Calculated properties

The initial uptake of HfCl4 after the inhibitor pivalic acid (100 Pa; a layer with a one-molecule gap in each cell wherever it stays) on bare Cu(111) versus amorphous Si3N4 with 4.3 NH2 and 4.3 NH per nm² (precursor at 10 Pa) was studied in transition-state theory on rev-vdW-DF2//r2SCAN+rVV10 (no better than guessing on published processes) (remark: this method missed its lab check on sticking probabilities; first steps on ideal surfaces, not a film's selectivity; one patch of a glass that a learned potential made; the slab has a lower form; this approach missed its lab check on selectivity; uptake on Cu(111) is rough; uptake on Si3N4 is rough), where its log10 of the relative uptake rate on Cu(111) versus Si3N4 at 150 °C equals 14.6 and its log10 of the relative uptake rate on Cu(111) versus Si3N4 at 250 °C equals 12.2.